Computed values

| Crystal | System | Functional | d$_{min}$(Ti–O) [Å] | Longest Ti–O bond [Å] | Surface–adsorbate Ti–N bond length [Å] |
|---|---|---|---|---|---|
| clean anatase TiO$_2$(101) surface | surface Ti atom (bonded to 5 O, and to N of the adsorbate; 0.7 Å below the adsorbate-free surface's top heavy atom) beside intact adsorbed N2H4, coverage 0.86 × 10¹⁴ cm⁻² | r²SCAN+rVV10 | 1.86 | 2.02 | 2.22 |